Computed values

HSE06 gives zirconium on the hafnium site adjacent to indium on the hafnium site (Zr_Hf–In_Hf) in monoclinic HfO2 (charge +1, spin 1, about C1 symmetry, nucleus: O with 3 Hf at 2.10 to 2.15 Å and 1 O at 2.32 Å, 5.05 Å from the atom with the most spin) a local p-channel spin population (PAW-sphere projection) of 0.279 electrons.